Computed values

Compound & Space group & Theory & Result \\
\hline
Ca2CuAuAs2 & P-6m2 & DFT (r2SCAN) & V/N 21.2 Å^3/atom \\
paralaurionite (lead hydroxychloride) & - & r²SCAN+rVV10 & Pugh ratio (K/G) 2.59; longitudinal speed of sound 3.05 km s⁻¹; transverse speed of sound 1.54 km s⁻¹; mean acoustic wave velocity 1.73 km s⁻¹; Debye temperature 199 K; κL,min 0.51 W/m·K \\